{"formula": "In5RhYb", "sg": "P4/mmm", "case": "Ta_Yb defect, sublattice concentration 1/4", "xc": "HSE06", "remark": "doubtful", "density of states within about 0.4 eV of the Fermi level [states/eV per atom]": 0.252}
{"formula": "AuIn4IrSr2", "sg": "Amm2", "case": "neutral V_Ir defect, periodic cell with 32 atoms", "xc": "r2SCAN", "density of states within about 0.4 eV of the Fermi level [states/eV per atom]": 0.438}